Calculated properties

LDA gives Cu₂LaO₄Y (#164) a calculated direct gap Eg,dir of 2.552 eV. HSE06 gives Ag₂CdSe₂SiTe₂ (#42) (-1% biaxial strain in the (001) plane) a volume of 28.5 Å³/atom. LDA predicts that Al₃Ga₃N₅Sb (#25) has a density of states N(E) averaged over approximately EF ± 0.4 eV of 0.114 states/eV per atom. mBEEF predicts that AgB₂F₈Pt (#164) has a volume of 15.1 Å³/atom. HSE06+D3(BJ) gives GaIn₃SSe₃ (#160) (+1.2% shear strain between [11-20] and [0001]) a calculated direct gap Eg,dir of 1.288 eV. HSE06 predicts that LaSi₃ (#221) has a calculated band gap of 0.00 eV. LDA gives CrSe₄Zn₂ (#111) a calculated band gap of 0.00 eV. r²SCAN predicts that Sc4PtNi2In (R-3m) has a density of states N(E) averaged over approximately EF ± 0.2 eV of 0.609 states/eV per atom, a Voigt–Reuss–Hill shear modulus of 35.76 GPa, an aggregate Young's modulus Y (VRH) of 96.78 GPa, a C11 of 164.1 GPa, a C12 of 90.31 GPa and a C13 of 77.10 GPa. v2-sregTM gives Ga₂NiPdZr₈ (#89) a calculated band gap of 0.00 eV. rVV10 predicts that C8H4N2S2 (P21/c) (at 3 GPa) has a calculated band gap of 2.52 eV. TASK gives HfVBr6 (P-31m) (spins up-up-down) a net spin moment of 0.12 μ_B/atom. PET-OMat-S (machine-learned potential) predicts that Ag₂Mg₂Sr (#139) (on the lattice of SrMg2Zn2) has a compression modulus of 43 GPa. As measured, HgWO4 (C2/c) has a formation enthalpy of -937 kJ/mol, or -1.62 eV/atom (298 K). r²SCAN predicts that mercury tungstate (#88) has a formation energy of -1.64 eV/atom. PET-OMat-S (machine-learned potential) predicts that GaInMgO₆Zn₂ (#6) (+0.5% biaxial strain in the (001) plane) has a volume of 12.4 Å³/atom. r²SCAN predicts that CrPtRuV (#47) has a volume of 13.3 Å³/atom. HSE06 predicts that Nb2SSeTe2 (P3m1) (P3m1 order with 0% unlike pairs) has a density of states N(E) averaged over approximately EF ± 0.4 eV of 0.647 states/eV per atom.